Calculations on rock-salt ScBi in Fm-3m with r²SCAN yield a G of 36.4 GPa and an E-modulus of 92 GPa.
With r2SCAN+U, we obtain for Sc4Cr2O9 in P-3c1 an E$_{form}$ of -3.37 eV atom⁻¹.